Calculated properties

[DFT-r2SCAN] EuGd₂O₄ in Fd3̄m: Gd 4f PDOS per atom integrated over occupied states = 7.1, DOS-weighted average of E − E_VBM over occupied Gd 4f states = -5.38 eV, O 2p PDOS per atom integrated over occupied states = 4.9, DOS-weighted average of E − E_VBM over occupied O 2p states = -4.97 eV